Simulation summary

Calculations on Al on Si's site next to F on C's site in 4H-SiC (space group P63mc) (4H polytype, charge +1, spin 1/2, on the hexagonal site of Si and the quasi-cubic site of C, about Cs symmetry, nucleus: C with 4 Si at 1.83 to 1.90 Å, 1.83 Å from the atom with the most spin, mean of 2 alike) with HSE06 (remark: this charge is never the stable one) yield a carbon-13 contact hyperfine coupling of 6.80 MHz, an anisotropic ¹³C HFC A_aniso (A∥ = A_iso + 2A_aniso) of 2.56 MHz, a Voronoi spin population of the atom of 0.028 electrons, a s-orbital spin population in the atom's PAW sphere of 0.001 electrons and a p-orbital spin population in the atom's PAW sphere of 0.008 electrons. With HSE06, we obtain for a Be_C-B_C pair in diamond (carbon) (charge 0, spin 1/2, about Cs symmetry, nucleus: C with 4 C at 1.53 to 1.56 Å, 2.43 Å from the atom with the most spin) (remark: probably depends on the cell's size) a carbon-13 contact hyperfine coupling of 12.2 MHz, an anisotropic ¹³C HFC A_aniso (A∥ = A_iso + 2A_aniso) of 4.74 MHz, a Voronoi spin population of the atom of 0.033 electrons, a s-orbital spin population in the atom's PAW sphere of 0.002 electrons and a p-orbital spin population in the atom's PAW sphere of 0.024 electrons.